Computed values

Q: What does PBE0-D3(BJ)/SMD//B3LYP-D4 give for Si–C bond scission in Si(OH)<sub>3</sub>-CH<sub>3</sub>, a molecular model of low-k organosilicate glass, via acidic hydrolysis with H<sub>3</sub>O⁺ in water (3 further explicit waters, etchant at 1 mol/L, dissociative path) (remark: this method missed its lab check; probably too high, as the hydronium must stay beside the bond)?
A: The Gibbs free energy of association of the separated reactants into the reactant complex at 25 °C is 19.1 kJ mol⁻¹, the Gibbs energy of the first transition state relative to the separated reactants (Si-C breaks and H transfer, 25 °C) is 168.1 kJ/mol, the ΔG(intermediate) vs. separated reactants (bond broken, site left vacant, 25 °C) is 130.0 kJ mol⁻¹ and the ΔG<sub>PC</sub> relative to isolated reactants (T = 25 °C) is -42.6 kJ mol⁻¹.

Q: What does HSE06 hybrid DFT give for H migration by the interstitial mechanism in BN (space group F-43m) (path: the lowest for long-range travel, charge -1) (remark: not checked against measurements)?
A: The lowest principal component of the activation elastic dipole tensor, transition state minus the orientation average of the ground state (positive if the crystal expands) is -13.0 eV, the middle eigenvalue of ΔP = P<sub>saddle</sub> − ⟨P<sub>ground</sub> state⟩, with ⟨ ⟩ the average over orientations (positive for lattice expansion) is -2.2 eV and the ΔP<sub>max</sub>, largest principal elastic dipole of the transition state after subtracting the orientation-averaged ground-state dipole (positive for dilatation of the crystal) is 30.2 eV.